Calculated properties

| compound | symmetry | case | observed | theory | remark | result |
|---|---|---|---|---|---|---|
| beryllium cadmium sulfide (BeCd3S4) | P-43m, #215 | (001) in-plane biaxial strain of +1% | - | BLYP+D3(BJ) | - | lowest ω_opt(Γ) (< 0 if imaginary) 51.51 cm⁻¹; mean clamped-ion dielectric constant 5.987; directionally averaged long-wavelength refractive index 2.447; birefringence (n_e − n_o) -0.018 |
| Li2TeF6 | P-31m, #162 | - | - | DFT (PBEsol) | - | heat of formation -2.48 eV per atom |
| fluorite-type CoSi2 | Fm-3m | +1% biaxial strain in the (001) plane | unstrained CoSi2 (cubic, Fm-3m): density 4.9 g/cm³ (298 K) | DFT (r2SCAN) | - | mass per unit volume 5.051 g/cm³; average nearest-neighbour interatomic distance 2.308 Å; distance from cobalt to the closest atom in its first coordination shell 2.308 Å; d_max from Co to its first coordination shell 2.308 Å; strain along the (001) plane normal -1.170 % |
| ordered RuAl0.25Ga0.75 | Im-3m, #229 | - | - | DFT (r2SCAN) | - | electronic density of states near the Fermi level (within about 0.4 eV) 0.781 states/eV per atom; shear modulus (VRH average) 108.8 GPa; Hill-averaged Young's modulus 281.7 GPa; max. Γ phonon freq. (computed cell) 321.8 cm⁻¹; energy relative to the composition-weighted average of RuAl and RuGa in their Pm-3m forms -4.156 meV atom⁻¹; ν_H 0.294 |
| LiTiNO | Pmmn | - | - | SCAN | doubtful | average electron effective mass 0.91 m_e |
| 211 MAX phase V2AlC | - | (10-10) in-plane biaxial strain of -1% | - | DFT (PBEsol) | - | electronic density of states near the Fermi level (within about 0.2 eV) 0.540 states/eV per atom; E_strain 3.050 meV atom⁻¹; average in-plane stress (σ_xx + σ_yy)/2 (tensile > 0) -4.194 GPa |
| Hf2ZrGeO8 | I-42m, #121 | - | - | r2SCAN+rVV10+SOC | - | computed band gap E_g 4.82 eV |
| intermetallic ScCd2 | P6/mmm, #191 | - | - | AM05 | - | in-plane ρλ product 13.83 10⁻¹⁶ Ω m²; ρλ figure of merit for c-axis transport 6.818 10⁻¹⁶ Ω m² |
| intermetallic Sr2Ca | R-3m, #166 | - | - | DFT (r2SCAN) | - | in-plane ρλ product 18.97 10⁻¹⁶ Ω m²; ρλ figure of merit for c-axis transport 16.46 10⁻¹⁶ Ω m² |
| MoAs2 | C2/m | at 5 GPa | - | DFT (PBEsol) | without LO-TO splitting | maximum zone-center phonon frequency (no LO-TO splitting) 327 cm⁻¹ |
| beta1-Cu3Al | Fm-3m, #225 | - | - | PET-OMAD-S (machine-learned potential) | - | average volume per atom 12.0 A^3/atom |
| BiScO2S | P4mm, #99 | - | - | r2SCAN+D3(BJ) | - | reciprocal of the direction-averaged inverse hole effective mass 0.625 m_e |
| potassium sodium bismuth bromide (KNa2BiBr6) | R3, #146 | (0001) in-plane biaxial strain of -0.8% | - | HISS | - | computed band gap E_g 4.92 eV |
| ordered Ga0.25Al0.75P0.25As0.75 | Amm2, #38 | - | - | M05-2X | - | computed band gap E_g 3.91 eV |
| cesium lithium scandium chloride (Cs2LiScCl6) | P-3m1, #164 | - | - | r2SCAN-L | - | heat of formation -2.30 eV per atom |
| zirconium arsenide (Zr2As) | I4/mmm, #139 | +2% strain applied along the [001] axis | - | DFT (PBEsol) | - | electronic density of states near the Fermi level (within about 0.2 eV) 0.596 states/eV per atom; E_strain 5.162 meV atom⁻¹; σ (uniaxial, tension positive) 4.142 GPa |